First-principles data

## Ti4CoBi2 (I4/mcm), (101) surface, 10.9 Å film
HSE06 results
remark: doubtful: it includes the strain energy of another functional's geometry
E_surf: 1.6 J m⁻²

## (101)-oriented tetragonal Mg₄ZrAg₅ surface (P4/mmm, no. 123), t_film = 12.4 Å
r2SCAN results
E_surf: 1.2 J m⁻²